At the r²SCAN+rVV10 level, a surface Si atom (bonded to 4 O, and to N of the adsorbate; 1.5 Å below the adsorbate-free surface's top heavy atom) beside intact adsorbed SiH2(NEt2)2 on dried amorphous SiO2, with strained, exposed Si and 1.4 free OH per nm² (coverage 0.69 per nm²) (remark: one small patch, and a learned potential made the glass; the surface is metastable, as it has a lower form; at best metastable, as a reacted form is lower) shows a smallest bonded Si–O distance of 1.72 angstrom, a distance from Si to its farthest bonded O neighbor of 1.74 angstrom and a bond length between surface Si and adsorbate N of 1.94 angstrom.